Calculated properties

When FeSnSi (I4/mmm) is calculated with LAK (remark: doubtful: it includes the strain energy of another functional's geometry), the energy relative to the composition-weighted average of FeSi₂ and FeSn₂ in their P4/mmm forms is 126.2 meV/atom.